Calculated properties

Calculations on tetragonal CsRb2ReO4 (cesium rubidium rhenium oxide) (space group I-4, #82) (ε_biax = +2.4% in the (001) plane) with DFT (PBEsol) (remark: without LO-TO splitting) yield a top optical phonon of 838 cm⁻¹.
Calculations on trigonal Ru2FeLaSr2O9 (space group P-3m1, #164) with DFT (PBEsol) yield a bulk modulus of 184 GPa.
Calculations on rhombohedral ScZn3AlO6 (scandium zinc aluminum oxide) (space group R3m, #160) with DFT (r2SCAN) yield a lattice constant a of 3.216 Å, a lattice constant c of 41.13 Å, a density of 4.922 g/cm³ and a mean distance to the nearest neighbour of 1.943 Å.
With DFT (PBEsol), we obtain for Sr4Pd4SbAs3 (space group Imm2) a volume of 24.0 Å³ per atom.
Calculations on trigonal CsScS2 (cesium scandium sulfide) (space group P-3m1, #164) with DFT (r2SCAN) yield an energy of formation of -1.94 eV per atom.
Calculations on tetragonal GdNbO4 (gadolinium niobium oxide) (space group I41/amd, #141) (constrained to the GdVO4 lattice) with DFT (r2SCAN) (remark: without LO-TO splitting) yield a top optical phonon of 972 cm⁻¹.
Calculations on triclinic RuSi4P4 (space group P1, #1) with DFT (PBEsol) yield an energy of formation of -0.41 eV per atom.
With mBEEF, we obtain for orthorhombic Mg-Rh-Cu-Zn compound MgRhCuZn (space group Pmmm, #47) a calculated band gap of 0.00 eV.
With DFT (LDA), we obtain for trigonal Co2PbGe2 (cobalt lead germanide) (space group P-3m1, #164) an energy of formation of 0.15 eV per atom.
With MACE-MPA-0+D3(BJ) (machine-learned potential), we obtain for trigonal ScAuSe2 (scandium gold selenide) (space group P-3m1, #164) (remark: doubtful: the cell is unstable against strain in DFT) an elastic constant C11 of 108.0 GPa, an elastic constant C12 of 80.63 GPa, an elastic constant C13 of 76.13 GPa, an elastic constant C33 of 144.4 GPa and an elastic constant C44 of -15.79 GPa.
Calculations on tetragonal TaLaSbO (space group P4/nmm, #129) with TM yield an energy of formation of -1.75 eV per atom.
Calculations on trigonal Al2In2AsP3 (space group P3m1, #156) with LAK yield an energy of formation of -0.53 eV per atom.